According to ωB97X-D3(BJ), the transition state of the gas-phase protolysis Rh(hfac)(CO)2 + CH3CH(CH3)OH → Rh(CH3CH(CH3)O)(CO)2 + Hhfac (singlet path; Hhfac: hexafluoroacetylacetone (enol), hfac: hexafluoroacetylacetonate) has a Rh-O distance (breaking bond) of 2.94 angstrom, a Mayer bond order of the scissile rhodium–oxygen bond of 0.03, a H-O distance (breaking bond) of 1.02 angstrom, a Mayer bond order of the scissile hydrogen–oxygen bond of 0.76, a Rh-O distance (forming bond) of 2.05 angstrom and a MBO(Rh···O) for the bond being formed of 0.38.
According to ωB97X-D3(BJ), the reactant complex of the gas-phase ligand exchange Rh(acac)(cod) + AlH(CH3)2 → RhH(cod) + Al(acac)(CH3)2 (singlet; acac: acetylacetonate, cod: 1,5-cyclooctadiene) has a Rh–O distance (bond broken in the reaction) of 2.09 angstrom, a Mayer bond order of the Rh–O bond broken in the reaction of 0.51, an Al–H distance (bond broken in the reaction) of 1.62 angstrom, a Mayer bond order of the Al–H bond broken in the reaction of 0.91, a Rh-H bond distance (bond that forms during the reaction) of 4.43 angstrom and a MBO(Rh–H) for the bond formed during the reaction of 0.00.